Simulation summary

1. InWO4 (No. 65): DFT-LDA N(E) within ~0.2 eV of EF 0.227 states/eV per atom
2. V4GaAlN2 (P-6m2): DFT (PBEsol) N(E) within ~0.2 eV of EF 0.739 states/eV per atom, arithmetic mean of the Voigt and Reuss shear moduli 125.5 GPa, aggregate Young's modulus Y (VRH) 308.1 GPa, c11 328.9 GPa, c12 66.37 GPa, c13 144.0 GPa
3. SnCdCa2N (No. 123): TM N(E) within ~0.2 eV of EF 0.543 states/eV per atom
4. ZrNbCGa (No. 164): DFT (PBEsol) N(E) within ~0.2 eV of EF 0.291 states/eV per atom, arithmetic mean of the Voigt and Reuss shear moduli 108.8 GPa, aggregate Young's modulus Y (VRH) 266.5 GPa, c11 312.1 GPa, c12 87.26 GPa, c13 98.24 GPa